First-principles data

compound  space group  case  measured  functional  result
ordered Hf₀.₆Zr₀.₄C  R3̄m, no. 166  uniaxially strained by +1% along [0001]  -  PET-OMat-S (machine-learned potential)  energy relative to the unstrained cell 1.469 meV/atom; uniaxial stress, positive in tension 3.705 GPa
10H-ZnS  P63mc  +1.6% biaxial strain in the (10-10) plane  ZnS (sphalerite, F-43m): band gap = 3.8 eV (p-type)  PBEsol  calculated band gap 1.92 eV